Simulation summary

Compound  Space group  System  Method  Remark  Result  lab value
Ga2TeSe  Cm  -  LDA  -  density of states N(E) averaged over approximately EF ± 0.2 eV 0.022 states/eV per atom  -
Mn2CaP2  P-3m1  (11-20) face, 3.7 Å film  PBEsol  -  density of states N(E) averaged over approximately EF ± 0.2 eV 0.582 states/eV per atom; electron spin polarization in an energy window around EF -8.46 %; largest single-site spin moment (m_max) 2.801 Bohr magnetons  -
Co4ZrCaSi4  C2/m  (010) face, 3.8 Å film  PBEsol  -  density of states N(E) averaged over approximately EF ± 0.2 eV 1.078 states/eV per atom  -
Ga3Ta2  P4/m  (100) face, 15.8 Å film  r2SCAN  -  density of states N(E) averaged over approximately EF ± 0.2 eV 0.441 states/eV per atom  -
Zn2CuMn  P4/mmm  (110) face, 3.8 Å film  LDA  -  density of states N(E) averaged over approximately EF ± 0.2 eV 0.667 states/eV per atom; electron spin polarization in an energy window around EF -56.78 %; largest single-site spin moment (m_max) 3.779 Bohr magnetons  -
W3Ta  R-3m  (0001) face, 5.6 Å film  LDA  -  density of states N(E) averaged over approximately EF ± 0.2 eV 0.954 states/eV per atom  -
ReMoW2S8  Pm  free-standing 2D crystal, 1 layer  r2SCAN+D3(BJ)  -  density of states N(E) averaged over approximately EF ± 0.2 eV 0.307 states/eV per atom  -
titanium monosilicide  -  slab cut parallel to the (100) plane, about 10 Å thick, with Al for the outermost Si  vdW-DF2  -  density of states N(E) averaged over approximately EF ± 0.2 eV 0.707 states/eV per atom  -
SnLiNa2  P63/mmc  (10-10) face, 4.3 Å film  LDA  -  density of states N(E) averaged over approximately EF ± 0.2 eV 0.669 states/eV per atom  -
CrWSi4  Cmmm  -  LDA  -  density of states N(E) averaged over approximately EF ± 0.2 eV 0.114 states/eV per atom; arithmetic mean of the Voigt and Reuss shear moduli 186.9 GPa; aggregate Young's modulus Y (VRH) 438.6 GPa; Poisson's ratio from the Hill-averaged bulk and shear moduli 0.173; aggregate compressional wave velocity VP 7.821 km/s; vt (polycrystal) 4.917 km/s  -
ZrMoN2  P-6m2  (11-20) surface, 7.3 Å film  PBEsol  -  density of states N(E) averaged over approximately EF ± 0.2 eV 0.435 states/eV per atom  -
CuGa2  -  slab cut parallel to the (110) plane, about 10 Å thick, with In for the outermost Ga  PBEsol  -  density of states N(E) averaged over approximately EF ± 0.2 eV 0.345 states/eV per atom  -
Mo  Im-3m  (001) surface, 7.8 Å film  PBE  -  density of states N(E) averaged over approximately EF ± 0.2 eV 1.365 states/eV per atom  -
LaNi2As2  I4/mmm  (101) surface, 7.6 Å film  r2SCAN  -  density of states N(E) averaged over approximately EF ± 0.2 eV 0.766 states/eV per atom  -
NiRu2Si6  Immm  (100) face, 3.9 Å film  PBEsol  -  density of states N(E) averaged over approximately EF ± 0.2 eV 0.357 states/eV per atom  -
WC-type tantalum nitride  -  (11-20) face, 5.9 Å film  PW91  -  density of states N(E) averaged over approximately EF ± 0.2 eV 0.559 states/eV per atom  -
GeSb2Se4  R-3m  (11-20) face, 9.6 Å film  PBEsol  doubtful: the cell's symmetry or starting geometry may have kept it from a lower structure  density of states N(E) averaged over approximately EF ± 0.2 eV 0.300 states/eV per atom  -
PtPdGeSi  Pmc21  (010) surface, 18.5 Å film  LDA  -  density of states N(E) averaged over approximately EF ± 0.2 eV 0.403 states/eV per atom  -
InCo2Zr2  P4/mbm  (100) face, 3.5 Å film  PBEsol  -  density of states N(E) averaged over approximately EF ± 0.2 eV 0.782 states/eV per atom  -
AlCuCoTi  P4mm  (110) face, 9.9 Å film  r2SCAN+rVV10  -  density of states N(E) averaged over approximately EF ± 0.2 eV 0.663 states/eV per atom  -
B2 FeCo  -  -  PBEsol  -  density of states N(E) averaged over approximately EF ± 0.2 eV 0.727 states/eV per atom; electron spin polarization in an energy window around EF -60.69 %; largest single-site spin moment (m_max) 2.724 Bohr magnetons  ordered moment 2.9 μB (for Fe)
BiAu2In  P-6m2  (11-20) face, 8.8 Å film  r2SCAN  doubtful  density of states N(E) averaged over approximately EF ± 0.2 eV 0.484 states/eV per atom  -
MoTiN  Imma  (100) face, 8.3 Å film  optB88-vdW  -  density of states N(E) averaged over approximately EF ± 0.2 eV 0.662 states/eV per atom  -
PbCdPt  F-43m  (110) face, 9.2 Å film  PBEsol  -  density of states N(E) averaged over approximately EF ± 0.2 eV 0.467 states/eV per atom  -